compound  space group  system  functional  result
Ca2NiAs2  C2/m  no spin  DFT (r2SCAN)  density 4.59 g/cm3; cohesive energy of the solid 3.91 eV/atom; N(EF) 0.379 per eV per atom
Al₂Co₂S₅  R3m  -  r²SCAN+rVV10  density 3.60 g/cm3; cohesive energy of the solid 4.53 eV/atom; N(EF) 0.124 per eV per atom
Rh2FeSb  I4/mmm  -  DFT (r2SCAN)  density 10.71 g/cm3; formation energy with respect to competing phases 115 meV per atom; cohesive energy of the solid 4.79 eV/atom; N(EF) 0.49 per eV per atom
Cu₂Hf₂O₅  P-1  -  DFT (r2SCAN)  density 8.80 g/cm3; formation energy with respect to competing phases 95 meV per atom; cohesive energy of the solid 6.47 eV/atom